Computed values

AlN, Ge-Zr pair (Ge_Al–Zr_Al), charge -1, spin 1/2, about Cs symmetry, nucleus: Ge with 3 N at 1.98 to 2.00 Å and 1 Zr at 2.60 Å, part of the defect, 2.6 Å from the atom with the most spin
functional: DD-PBE0 on HSE06 geometries
remark: the isotropic part lacks core polarization
isotropic component of the germanium-73 hyperfine tensor: 68.2 MHz
⁷³Ge dipolar hyperfine constant T (A∥ = a_iso + 2T): -3.95 MHz

Ge, substitutional Cr (Cr_Ge), at the measured lattice, charge -1, spin 3/2, about C3v symmetry, nucleus: Ge with 3 Ge at 2.43 Å and 1 Cr at 2.45 Å, 2.45 Å from the atom with the most spin
functional: r2SCAN on HSE06 geometries
remark: may be spin-contaminated; sensitive to the k-mesh; the isotropic part lacks core polarization
isotropic component of the germanium-73 hyperfine tensor: 11.7 MHz
⁷³Ge dipolar hyperfine constant T (A∥ = a_iso + 2T): 0.65 MHz

α-Al2O3 (R-3c), Ge on Al's site next to Zr on Al's site, charge +1, spin 1/2, about C3 symmetry, nucleus: Ge with 3 O at 1.82 Å, part of the defect and with the most spin
functional: r2SCAN on HSE06 geometries
remark: this charge is never the stable one; the isotropic part lacks core polarization
isotropic component of the germanium-73 hyperfine tensor: -959 MHz
⁷³Ge dipolar hyperfine constant T (A∥ = a_iso + 2T): -13.0 MHz

argutite (GeO₂), Si-vacancy pair (Si_Ge–Vac_Ge), charge -3, spin 1/2, about C1 symmetry, nucleus: Ge with 6 O at 1.77 to 1.95 Å, 3.55 Å from the atom with the most spin
functional: DD-PBE0 on HSE06 geometries
remark: the isotropic part lacks core polarization
isotropic component of the germanium-73 hyperfine tensor: 0.61 MHz
⁷³Ge dipolar hyperfine constant T (A∥ = a_iso + 2T): -0.06 MHz

4H-SiC, F-Ge pair (F_C–Ge_Si), 4H polytype, charge 0, spin 1/2, on the hexagonal site of Si and the quasi-cubic site of C, about C1 symmetry, nucleus: Ge with 3 C at 1.95 to 2.06 Å, part of the defect, 3.53 Å from the atom with the most spin
functional: PBEsol on HSE06 geometries
remark: rough, as it's sensitive to the k-mesh; the isotropic part lacks core polarization
isotropic component of the germanium-73 hyperfine tensor: -6.79 MHz
⁷³Ge dipolar hyperfine constant T (A∥ = a_iso + 2T): -0.42 MHz

zincblende Si₀.₅Ge₀.₅ (F4̄3m), Fe-for-Si substitution (Fe_Si), an ordered alloy, charge -2, spin 2, about Td symmetry, nucleus: Ge with 4 Si at 2.40 Å, 9.09 Å from the atom with the most spin, mean of 12 alike
functional: r2SCAN on HSE06 geometries
remark: the isotropic part lacks core polarization
isotropic component of the germanium-73 hyperfine tensor: 1.14 MHz
⁷³Ge dipolar hyperfine constant T (A∥ = a_iso + 2T): -0.02 MHz

Si, Ge-Se pair (Ge_Si–Se_Si), charge +1, spin 1/2, about C3v symmetry, nucleus: Ge with 3 Si at 2.37 to 2.38 Å and 1 Se at 2.66 Å, part of the defect and with the most spin
functional: HSE06
remark: probably depends on the cell's size; the isotropic part lacks core polarization
isotropic component of the germanium-73 hyperfine tensor: -9.90 MHz
⁷³Ge dipolar hyperfine constant T (A∥ = a_iso + 2T): -7.18 MHz